DFT results

According to r²SCAN+rVV10, RbAu₂As (space group Cmcm) has a computed direct gap E_g^dir of 1.20 eV and a computed band gap in the presence of spin-orbit coupling of 0.94 eV. At the DFT-r2SCAN level, MgIn₂Sn₂ (space group P4/mbm) shows a DOS at the Fermi level (SOC included) of 0.43 per eV per atom. At the DFT-r2SCAN level, La₂RhPd₃Al₄ (space group P-4m2) shows a K_0 of 105 GPa. According to DFT-r2SCAN, the 119Sn Mössbauer effect in Ga₄SnBi (space group F-43m) has a Sn isomer shift relative to CaSnO₃ or SnO₂ of 3.12 mm/s and a Mössbauer quadrupole splitting of tin of 0.00 mm/s. According to r²SCAN+rVV10, Ba6Bi2SbP (space group P21/c) has a stiffness matrix element C46 of -0.7 GPa. According to r²SCAN+rVV10, LiIn2PaTe4 (space group P2/m) has an absorptive part of the interband relative permittivity at 0.5 eV of 0.61, an absorptive part of the interband relative permittivity at 0.75 eV of 1.8, an absorptive part of the interband relative permittivity at 1 eV of 2.6, an absorptive part of the interband relative permittivity at 1.25 eV of 6.5, an absorptive part of the interband relative permittivity at 1.5 eV of 7.4 and an absorptive part of the interband relative permittivity at 2 eV of 11. According to DFT-r2SCAN, Ti₂Rh₅As (space group Pbam) has an average Bader volume per Ti atom of 8.9 Å³, an average Bader volume per Rh atom of 16.0 Å³ and an average Bader volume per As atom of 14.2 Å³. According to DFT-r2SCAN, Eu6RuO12 (space group R-3) has a Eu-5d N(E_F) per eV per Eu atom of 0.027, a Eu-4f N(E_F) per eV per Eu atom of 0.94, a Ru-4d N(E_F) per eV per Ru atom of 0.79 and an O-2p N(E_F) per eV per O atom of 0.31. At the DFT-r2SCAN level, BaLa₄Ti₄O₁₅ (space group P3c1) shows a main component V_zz of the EFG tensor at Ba of 6.87 ×10²¹ V/m², an asymmetry parameter of the electric field gradient at Ba of 0.00, a magnitude of the Ba quadrupole coupling constant of 39.2 MHz and a maximum barium nuclear quadrupole resonance (NQR) frequency of 19.6 MHz. According to r²SCAN+U+rVV10, Tl₃Cu₂Br₂Cl₅ (space group I4/mmm) has a DOS at the Fermi level (SOC included) of 0.16 per eV per atom. According to DFT-r2SCAN, HoAsO4 (space group I41/amd) has a per-atom electron population of the occupied O(2p) states of 4.9 and an occupied O 2p band centre relative to the VBM of -2.00 eV. According to DFT-r2SCAN, LaPt₃Al₂ (space group P6/mmm) (remark: metallic, and in good metals electrons carry most of the heat) has a B/G of 1.95, a longitudinal acoustic velocity of 4.75 km s⁻¹, a transverse elastic wave velocity v_t of 2.62 km s⁻¹, a mean sound velocity v_m of 2.92 km s⁻¹, a T_Debye of 331 K and a lower limit of lattice thermal conductivity of 0.80 W/(m K). According to DFT-r2SCAN, Ca2PbSi3O9 (space group P-1) has a NN Si–O separation of 1.60 Å, a NN Ca–O separation of 2.30 Å and a NN Pb–O separation of 2.30 Å. At the DFT-r2SCAN level, PbGa₄S₇ (space group Pc) shows a formation energy per atom of -0.82 eV/atom. At the r²SCAN+rVV10 level, Y4PtTe2S (space group P2/m) shows an absorption cross section per unit volume of a small sphere in water from 400 to 700 nm of 13 μm²/μm³ and an absorption cross section per unit volume of a small sphere in water from 700 to 1350 nm of 14 μm²/μm³. According to r²SCAN+U+rVV10, Rb2KCu2Cl7 (space group I4/mmm) has an atomic volume of 24.8 A^3/atom.